{"compound": "RbLiMgBr₄", "space_group": "P2₁/m", "method": "r²SCAN+rVV10 shifted to the HSE06 gap", "refractive index for 589 nm light polarised parallel to the b-axis": 1.72, "refractive index at 18° from [001] at a wavelength of 589 nm": 1.72, "n (λ = 589 nm, E at 32° to a)": 1.74}
{"compound": "Nb₂Ru₃Si₂", "space_group": "R3m", "method": "r²SCAN shifted to the HSE06 gap", "ordinary index no at 589 nm (E ⊥ c)": 6.60, "refractive index nc at 589 nm": 6.17}
{"compound": "AgICl₂", "space_group": "C2/m", "method": "r²SCAN+rVV10 shifted to the HSE06 gap", "refractive index for 589 nm light polarised parallel to the b-axis": 1.98, "n (λ = 589 nm, E at 28° to a)": 2.05, "refractive index at 30° from [001] at a wavelength of 589 nm": 3.39}
{"compound": "EuLuCuS₃", "space_group": "Cmcm", "method": "r²SCAN shifted to the HSE06 gap", "na(589 nm)": 2.53, "refractive index for 589 nm light polarised parallel to the b-axis": 2.52, "refractive index nc at 589 nm": 2.55}
{"compound": "AgBSe₂", "space_group": "C2/c", "method": "r²SCAN shifted to the HSE06 gap", "refractive index for 589 nm light polarised parallel to the b-axis": 3.10, "refractive index at 19° from [001] at a wavelength of 589 nm": 3.18, "n (λ = 589 nm, E at 51° to a)": 3.32}
{"compound": "NbI5", "space_group": "P-1", "method": "r²SCAN shifted to the HSE06 gap with spin–orbit coupling", "index of refraction at 589 nm along a principal axis tilted 30° from b": 2.49, "refractive index at 42° from [001] at a wavelength of 589 nm": 2.54, "n (λ = 589 nm, E at 48° to a)": 3.06}
{"compound": "C9H8N2O6", "space_group": "P-1", "method": "r²SCAN+rVV10 shifted to the HSE06 gap", "refractive index at 56° from [001] at a wavelength of 589 nm": 1.57, "index of refraction at 589 nm along a principal axis tilted 26° from b": 1.94, "refractive index at 36° from [001] at a wavelength of 589 nm": 2.10}
{"compound": "NdPuZn₂Sb₂O₂", "space_group": "P4mm", "method": "r²SCAN shifted to the HSE06 gap", "ordinary index no at 589 nm (E ⊥ c)": 3.86, "refractive index nc at 589 nm": 3.78}
{"compound": "BaLaCoO₄", "space_group": "P2₁2₁2₁", "method": "r²SCAN+U shifted to the HSE06 gap", "na(589 nm)": 2.17, "refractive index for 589 nm light polarised parallel to the b-axis": 2.14, "refractive index nc at 589 nm": 2.15}
{"compound": "MgTiF₆", "space_group": "R3̄", "method": "r²SCAN shifted to the HSE06 gap", "ordinary index no at 589 nm (E ⊥ c)": 1.51, "refractive index nc at 589 nm": 1.52}
{"compound": "C₁₄H₁₂O₅S", "space_group": "P1̄", "method": "r²SCAN+rVV10 shifted to the HSE06 gap", "index of refraction at 589 nm along a principal axis tilted 49° from b": 1.55, "n (λ = 589 nm, E at 37° to a)": 1.86, "refractive index at 12° from [001] at a wavelength of 589 nm": 2.06}
{"compound": "KBiCdBr6", "space_group": "P-31c", "method": "r²SCAN+rVV10 shifted to the HSE06 gap", "ordinary index no at 589 nm (E ⊥ c)": 2.08, "refractive index nc at 589 nm": 2.04}